Calculated properties

When AlMo5 (Cmmm) (-1.5% equibiaxial strain in (010)) is calculated with hybrid DFT (HSE06), the cell volume per atom is 15 A^3/atom.
When HfVO4 (C2/m) is calculated with DFT (PBEsol), the formation energy per atom is -3.0 eV per atom.
When GeSi3C3 (R3m) is calculated with DFT (r2SCAN), the a-axis lattice constant is 3.024 Å, the length of lattice vector c is 64.89 Å, the density is 3.739 g/cm^3, the mean nearest-neighbor separation is 1.922 Å, the shortest Ge nearest-neighbour distance is 1.916 Å and the longest center-to-vertex distance in the Ge coordination polyhedron is 3.024 Å.
Experimentally, SiO2 (amorphous) has an electron mass of 0.5 m_e (film, tunnelling effective mass, thermally grown thin oxide, Fowler-Nordheim tunnelling). When alpha-cristobalite SiO2 (P41212) (+2.25% shear strain between [001] and [100]) is calculated with TPSS, the effective mass of electrons is 0.57 mₑ.